First-principles data

formula & symmetry & case & method & result \\
\hline
Al1 Mg1 Sb1 Te1 & Pca2$_1$ & - & r²SCAN+rVV10 & bulk modulus B 46 GPa \\
Ag1 Cu24 Dy4 Na3 O32 & Im-3 & - & r²SCAN+U & formation energy -1.33 eV per atom \\
Au1 B2 Mo1 & P3m1 & - & r2SCAN meta-GGA & volume per atom 11.4 Å³/atom \\
Hf2 Os2 Pd2 Ti1 & I4/mmm & - & r2SCAN meta-GGA & theoretical density 14.57 g/cm³; formation energy ΔE$_{cp}$ relative to the most competing phases 61 meV/atom; E$_{coh}$ 6.72 eV per atom; density of states at the Fermi level 0.33 per eV per atom \\
Ba7 Br48 Ca16 Hg1 & P3 & - & r²SCAN0 & theoretical E$_g$ 4.92 eV \\
Mg3 O6 Te1 & R3 & - & HSE06 hybrid DFT & theoretical E$_g$ 5.04 eV \\
(0001)-oriented Mo4 N5 surface & P6$_3$mc & - & r2SCAN meta-GGA & specific surface energy 1.21 J/m² \\
Be1 Hg1 Te3 Zn1 & Pmn2$_1$ & - & r²SCAN+rVV10 & formation energy -0.36 eV per atom \\
Ba4 O6 Sn1 & R-3c & - & r2SCAN meta-GGA & formation energy -2.63 eV per atom \\
O8 Pt1 Sn3 & Pmn2$_1$ & - & r²SCAN+rVV10 & formation energy -1.62 eV per atom \\
Cu12 K3 Rb1 Se8 & P-3m1 & - & HSE06 hybrid DFT & theoretical E$_g$ 2.24 eV \\
Ca1 Sn1 Sr1 & Pnma & - & r2SCAN meta-GGA & theoretical density 3.90 g/cm³; formation energy ΔE$_{cp}$ relative to the most competing phases -36 meV/atom; E$_{coh}$ 3.19 eV per atom \\
Cl5 Ga7 Te8 & P1 & - & r²SCAN+rVV10 & shear modulus 7 GPa; Young's modulus of elasticity 19 GPa \\
SrB2O4 & Pbcn & (001) surface & band alignment in G0W0 (on r²SCAN's bands) & G0W0 ionization potential of the most stable surface 8.38 eV; electron affinity χ of the lowest-energy surface from G_0W_0 0.05 eV \\
wurtzite GaN & - & - & HSE06 hybrid DFT & total magnetic moment per atom 0.00 μB per atom \\
Mn4 O24 P6 Sr1 & P2$_1$ & - & r²SCAN+U & shear modulus 70 GPa; Young's modulus of elasticity 173 GPa \\